DFT results

When Ba₆SnGeO₂ [#225] is calculated with DFT (LDA), the atomic volume is 29.6 Å^3/atom.
We ran rev-vdW-DF2 on HfSn₂S₆ [#12] and found that its formation energy from the elements is -0.88 eV per atom.
We ran r²SCAN+rVV10 on a neutral Al antisite on the Cu site (next to 8 Al, 3 Cu and 3 Ni) in CoNi₂Cu₃Al₆ [#65] (relative to the pure elements, supercell of 24 atoms) and found that its defect formation energy is 1.15 eV.
When the (110) HfZr₃CN₃ surface [#99] (film thickness 11.4 Å) is calculated with DFT-PBEsol, the work function is 2.58 eV.
When the (110) Au₈Sn surface [#139] (film thickness 12.5 Å) is calculated with PBEsol+D3(BJ)-ATM, the work function is 5.08 eV.
When As substituting for N (site 2 of 4) in NbW4CN4 [P3m1] (1 in 16) is calculated with DFT (r2SCAN), the DOS within ~0.4 eV of EF is 0.284 states/eV per atom.
We ran SevenNet-l3i5 (machine-learned potential) on ZrTiB₄ [#191] and found that its formation energy from the elements is -1.03 eV per atom.
We ran vdW-DF2 on a slab cut parallel to the (001) plane of RbAgS₃ (slab thickness of about 10 Å, indexed in the ordered cell, S atoms nearest the surface replaced with Se) and found that its ionisation energy is 5.05 eV.
We ran DFT-PBEsol on a neutral Cu interstitial in americium(III) oxybromide (AmOBr) [#129] (supercell of 24 atoms) and found that its net μ_spin per cell is 49 Bohr magnetons and its max. atomic spin moment ms is 5.366 Bohr magnetons.
When CdHg₃Se₃Te [#160] is calculated with hybrid DFT (HSE06), the calculated band-gap energy is 0.17 eV.
We ran hybrid DFT (HSE06) on a neutral missing S atom (site 1 of 3) in CaPb₄S₅ [#71] (relative to the pure elements, supercell of 30 atoms) (remark: doubtful: it includes the strain energy of another functional's geometry) and found that its defect formation energy is 2.90 eV.
When Ni substituting for Pd (4-fold site) in Sr2PtPd3Si4 [C222] (1 in 9) is calculated with DFT (r2SCAN), the DOS within ~0.4 eV of EF is 0.444 states/eV per atom.